{"formula": "N-transfer step from adsorbed CCN to the Ru(10-15) surface, CCN* → C2* + N*", "xc": "harmonic transition-state theory on r2SCAN+rVV10//rev-vdW-DF2", "remark": "the same calculation in rev-vdW-DF2 missed its lab check on barriers", "log10 of the forward rate coefficient in s⁻¹ at 200 °C": -3.6, "log10 of the forward rate coefficient in s⁻¹ at 300 °C": -0.7, "log10 of the forward rate coefficient in s⁻¹ at 400 °C": 1.3, "300 °C reverse rate constant per site at unit coverages, log10(k/s⁻¹)": -9.6}
{"formula": "reaction NiCp(NO)* → Ni(NO)* + (Cp)* on Si-terminated NiSi2(111)", "xc": "harmonic transition-state theory on RPBE//rev-vdW-DF2", "log10 of the forward rate coefficient in s⁻¹ at 200 °C": 11.6, "log10 of the forward rate coefficient in s⁻¹ at 300 °C": 11.9, "log10 of the forward rate coefficient in s⁻¹ at 400 °C": 12.1, "300 °C reverse rate constant per site at unit coverages, log10(k/s⁻¹)": 7.5, "log₁₀ of the surface reaction probability per collision from the gas phase at 300 °C": -4.1}
{"formula": "H atom transfer from adsorbed CH₃CH(CH₃)CH₃ to the Al-terminated Al₃Ta(110) surface, leaving CH₃CH(CH₂)CH₃*", "xc": "harmonic transition-state theory on rev-vdW-DF2", "remark": "this method missed its lab check on barriers", "log10 of the forward rate coefficient in s⁻¹ at 200 °C": -4.0, "log10 of the forward rate coefficient in s⁻¹ at 300 °C": -1.2, "log10 of the forward rate coefficient in s⁻¹ at 400 °C": 0.8, "300 °C reverse rate constant per site at unit coverages, log10(k/s⁻¹)": 3.7, "log₁₀ of the surface reaction probability per collision from the gas phase at 300 °C": -13.5}
{"formula": "H-transfer step from adsorbed CH₃CH₂CH₃ to the Ir(111) surface, CH₃CH₂CH₃* → CH₃CH₂CH₂* + H*", "xc": "harmonic transition-state theory on r2SCAN+rVV10//rev-vdW-DF2", "remark": "the same calculation in rev-vdW-DF2 missed its lab check on barriers", "log10 of the forward rate coefficient in s⁻¹ at 200 °C": 7.5, "log10 of the forward rate coefficient in s⁻¹ at 300 °C": 8.3, "log10 of the forward rate coefficient in s⁻¹ at 400 °C": 8.9, "300 °C reverse rate constant per site at unit coverages, log10(k/s⁻¹)": 6.7, "log₁₀ of the surface reaction probability per collision from the gas phase at 300 °C": -2.3}
{"formula": "elementary step CH₃N(CH)CH₂* + O* → CH₃N(CH)CH* + OH* on Mo(110)", "xc": "harmonic transition-state theory on optB88-vdW//rev-vdW-DF2", "remark": "the same calculation in rev-vdW-DF2 missed its lab check on barriers", "lg(kf/s⁻¹) at 200 °C, site-normalised, unit coverages": -1.9, "lg(kf/s⁻¹) at 300 °C, site-normalised, unit coverages": 0.7, "lg(kf/s⁻¹) at 400 °C, site-normalised, unit coverages": 2.5, "300 °C reverse rate constant per site at unit coverages, log10(k/s⁻¹)": 7.4}
{"formula": "reaction Ta(N(CH3)2)4(NH2)* → Ta(N(CH3)2)4(NH)* + H* on N-terminated ε-TaN(10-11)", "xc": "harmonic transition-state theory on rev-vdW-DF2", "remark": "this method missed its lab check on barriers", "log10 of the forward rate coefficient in s⁻¹ at 200 °C": 7.4, "log10 of the forward rate coefficient in s⁻¹ at 300 °C": 8.3, "log10 of the forward rate coefficient in s⁻¹ at 400 °C": 9.0, "300 °C reverse rate constant per site at unit coverages, log10(k/s⁻¹)": -5.7}
{"formula": "splitting of an adsorbed C₂H₂ molecule into 2 CH adspecies on Al/Sc-terminated Al₃Sc(111)", "xc": "harmonic transition-state theory on rev-vdW-DF2", "remark": "this method missed its lab check on barriers", "log10 of the forward rate coefficient in s⁻¹ at 200 °C": 2.5, "log10 of the forward rate coefficient in s⁻¹ at 300 °C": 4.4, "log10 of the forward rate coefficient in s⁻¹ at 400 °C": 5.7, "300 °C reverse rate constant per site at unit coverages, log10(k/s⁻¹)": 7.3, "log₁₀ of the surface reaction probability per collision from the gas phase at 300 °C": 0.0}
{"formula": "H-transfer step from adsorbed CHOH to the Rh(111) surface, CHOH* → COH* + H*", "xc": "harmonic transition-state theory on r2SCAN+rVV10//rev-vdW-DF2", "remark": "the same calculation in rev-vdW-DF2 missed its lab check on barriers; the slab's lower magnetic state isn't used", "log10 of the forward rate coefficient in s⁻¹ at 200 °C": 13.0, "log10 of the forward rate coefficient in s⁻¹ at 300 °C": 13.1, "log10 of the forward rate coefficient in s⁻¹ at 400 °C": 13.1, "300 °C reverse rate constant per site at unit coverages, log10(k/s⁻¹)": 3.0}
{"formula": "reaction Ti(NH2)CpCl3* → TiCp(NH)Cl3* + H* on N/Ti-terminated TiN(100)", "xc": "harmonic transition-state theory on optB88-vdW//rev-vdW-DF2", "remark": "the same calculation in rev-vdW-DF2 missed its lab check on barriers", "log10 of the forward rate coefficient in s⁻¹ at 200 °C": -0.6, "log10 of the forward rate coefficient in s⁻¹ at 300 °C": 1.7, "log10 of the forward rate coefficient in s⁻¹ at 400 °C": 3.3, "300 °C reverse rate constant per site at unit coverages, log10(k/s⁻¹)": 5.9}
{"formula": "the reaction CH3CCHC* → CH2CCHC* + H* on Al-terminated θ-CuAl2(001)", "xc": "harmonic transition-state theory on r2SCAN+rVV10//rev-vdW-DF2", "remark": "the same calculation in rev-vdW-DF2 missed its lab check on barriers; the surface itself rearranges", "log10 of the forward rate coefficient in s⁻¹ at 200 °C": 2.3, "log10 of the forward rate coefficient in s⁻¹ at 300 °C": 4.0, "log10 of the forward rate coefficient in s⁻¹ at 400 °C": 5.3, "300 °C reverse rate constant per site at unit coverages, log10(k/s⁻¹)": 7.6}
{"formula": "SiHF₂* decomposition to SiF₂* + H* on the Si termination of C49-TiSi₂(021) in the a < c < b cell setting", "xc": "harmonic transition-state theory on rev-vdW-DF2", "remark": "this method missed its lab check on barriers; the barrier may be too low, as DFT didn't follow the whole path", "log10 of the forward rate coefficient in s⁻¹ at 200 °C": 8.3, "log10 of the forward rate coefficient in s⁻¹ at 300 °C": 9.1, "log10 of the forward rate coefficient in s⁻¹ at 400 °C": 9.7, "300 °C reverse rate constant per site at unit coverages, log10(k/s⁻¹)": 6.6}
{"formula": "reaction RuH(PF₃)₄* → Ru(PF₃)₄* + H* on Ru/Si-terminated CsCl-type RuSi(110)", "xc": "harmonic transition-state theory on optB88-vdW//rev-vdW-DF2", "remark": "the same calculation in rev-vdW-DF2 missed its lab check on barriers; only an estimate, as no saddle converged", "log10 of the forward rate coefficient in s⁻¹ at 200 °C": 7.1, "log10 of the forward rate coefficient in s⁻¹ at 300 °C": 8.2, "log10 of the forward rate coefficient in s⁻¹ at 400 °C": 8.9, "300 °C reverse rate constant per site at unit coverages, log10(k/s⁻¹)": 3.2}
{"formula": "surface reaction AlI₂_ads → AlI_ads + I_ads on IrAl(110), Al/Ir termination", "xc": "harmonic transition-state theory on RPBE//rev-vdW-DF2", "remark": "DFT didn't follow the whole path", "log10 of the forward rate coefficient in s⁻¹ at 200 °C": 10.3, "log10 of the forward rate coefficient in s⁻¹ at 300 °C": 10.6, "log10 of the forward rate coefficient in s⁻¹ at 400 °C": 10.9, "300 °C reverse rate constant per site at unit coverages, log10(k/s⁻¹)": 6.5}
{"formula": "scission of SiOCH₃* into CH₃O* and Si* on an Si-terminated NbSi₂(10-12) surface", "xc": "harmonic transition-state theory on r2SCAN+rVV10//rev-vdW-DF2", "remark": "the same calculation in rev-vdW-DF2 missed its lab check on barriers", "log10 of the forward rate coefficient in s⁻¹ at 200 °C": 0.0, "log10 of the forward rate coefficient in s⁻¹ at 300 °C": 2.0, "log10 of the forward rate coefficient in s⁻¹ at 400 °C": 3.5, "300 °C reverse rate constant per site at unit coverages, log10(k/s⁻¹)": 1.9}
{"formula": "the reaction CH3CNC* → CH3C* + CN* on Ni-terminated δ-Ni2Si(100) (axes b < a < c)", "xc": "harmonic transition-state theory on RPBE//rev-vdW-DF2", "log10 of the forward rate coefficient in s⁻¹ at 200 °C": 5.6, "log10 of the forward rate coefficient in s⁻¹ at 300 °C": 7.0, "log10 of the forward rate coefficient in s⁻¹ at 400 °C": 7.9, "300 °C reverse rate constant per site at unit coverages, log10(k/s⁻¹)": 3.0}
{"formula": "RuCl2(CO)* → RuCl2* + CO* on Al-terminated RuAl(100)", "xc": "harmonic transition-state theory on RPBE//rev-vdW-DF2", "remark": "the saddle has no imaginary mode on a rigid slab", "log10 of the forward rate coefficient in s⁻¹ at 200 °C": -7.0, "log10 of the forward rate coefficient in s⁻¹ at 300 °C": -3.4, "log10 of the forward rate coefficient in s⁻¹ at 400 °C": -0.8, "300 °C reverse rate constant per site at unit coverages, log10(k/s⁻¹)": 6.4}
{"formula": "scission of surface-bound Al(CH₃)₂Cl into surface-bound Al(CH₃)Cl and CH₃ on the Al/Ni termination of NiAl(110)", "xc": "harmonic transition-state theory on rev-vdW-DF2", "remark": "this method missed its lab check on barriers", "log10 of the forward rate coefficient in s⁻¹ at 200 °C": 9.7, "log10 of the forward rate coefficient in s⁻¹ at 300 °C": 10.2, "log10 of the forward rate coefficient in s⁻¹ at 400 °C": 10.6, "300 °C reverse rate constant per site at unit coverages, log10(k/s⁻¹)": 10.6, "log₁₀ of the surface reaction probability per collision from the gas phase at 300 °C": 0.0}
{"formula": "reaction H2* → 2 H* on Si-terminated ZrSi2(021) (axes c < a < b)", "xc": "harmonic transition-state theory on RPBE//rev-vdW-DF2", "log10 of the forward rate coefficient in s⁻¹ at 200 °C": 10.1, "log10 of the forward rate coefficient in s⁻¹ at 300 °C": 10.6, "log10 of the forward rate coefficient in s⁻¹ at 400 °C": 10.9, "300 °C reverse rate constant per site at unit coverages, log10(k/s⁻¹)": 2.5, "log₁₀ of the surface reaction probability per collision from the gas phase at 300 °C": -5.3}
{"formula": "the reaction Al(CH3)I* → AlI* + CH3* on Al-terminated Al3Ti(110)", "xc": "harmonic transition-state theory on optB88-vdW//rev-vdW-DF2", "remark": "the same calculation in rev-vdW-DF2 missed its lab check on barriers", "log10 of the forward rate coefficient in s⁻¹ at 200 °C": 7.5, "log10 of the forward rate coefficient in s⁻¹ at 300 °C": 8.4, "log10 of the forward rate coefficient in s⁻¹ at 400 °C": 8.9, "300 °C reverse rate constant per site at unit coverages, log10(k/s⁻¹)": 12.1}
{"formula": "reaction SiC* → C* + Si* on Si-terminated tetragonal WSi2(112)", "xc": "harmonic transition-state theory on r2SCAN+rVV10//rev-vdW-DF2", "remark": "the same calculation in rev-vdW-DF2 missed its lab check on barriers; the surface itself rearranges", "log10 of the forward rate coefficient in s⁻¹ at 200 °C": 0.1, "log10 of the forward rate coefficient in s⁻¹ at 300 °C": 2.3, "log10 of the forward rate coefficient in s⁻¹ at 400 °C": 3.9, "300 °C reverse rate constant per site at unit coverages, log10(k/s⁻¹)": 9.0}
{"formula": "the reaction SiCl3I* → SiCl3* + I* on Si-terminated HfSi(210) (axes b < c < a)", "xc": "harmonic transition-state theory on rev-vdW-DF2", "remark": "this method missed its lab check on barriers; an adsorbate has partly split; the barrier may be too low, as DFT didn't follow the whole path; it probably has a faster way to split", "log10 of the forward rate coefficient in s⁻¹ at 200 °C": 10.6, "log10 of the forward rate coefficient in s⁻¹ at 300 °C": 10.8, "log10 of the forward rate coefficient in s⁻¹ at 400 °C": 11.0}
{"formula": "the reaction CoH(PF3)3* → CoH(PF3)2* + PF3* on Co/Si-terminated CoSi(100)", "xc": "harmonic transition-state theory on optB88-vdW//rev-vdW-DF2", "remark": "the same calculation in rev-vdW-DF2 missed its lab check on barriers", "log10 of the forward rate coefficient in s⁻¹ at 200 °C": 8.7, "log10 of the forward rate coefficient in s⁻¹ at 300 °C": 9.4, "log10 of the forward rate coefficient in s⁻¹ at 400 °C": 9.9, "300 °C reverse rate constant per site at unit coverages, log10(k/s⁻¹)": -1.8}
{"formula": "elementary step W(OH)Cl₄* + H* → WCl₄* + H₂O* on W(110)", "xc": "harmonic transition-state theory on rev-vdW-DF2", "remark": "this method missed its lab check on barriers; only an estimate, as no saddle converged", "lg(kf/s⁻¹) at 200 °C, site-normalised, unit coverages": 0.0, "lg(kf/s⁻¹) at 300 °C, site-normalised, unit coverages": 2.6, "lg(kf/s⁻¹) at 400 °C, site-normalised, unit coverages": 4.4, "300 °C reverse rate constant per site at unit coverages, log10(k/s⁻¹)": 8.8}
{"formula": "reaction iPr-amd* + HI* → HiPr-amd* + I* on Cu(111)", "case": "HiPr-amd: N,N'-diisopropylacetamidine, iPr-amd: N,N'-diisopropylacetamidinate", "xc": "harmonic transition-state theory on rev-vdW-DF2", "remark": "this method missed its lab check on barriers; probably too high; no saddle, as the path falls straight to the products", "lg(kf/s⁻¹) at 200 °C, site-normalised, unit coverages": 12.7, "lg(kf/s⁻¹) at 300 °C, site-normalised, unit coverages": 12.8, "lg(kf/s⁻¹) at 400 °C, site-normalised, unit coverages": 12.8, "300 °C reverse rate constant per site at unit coverages, log10(k/s⁻¹)": -0.8}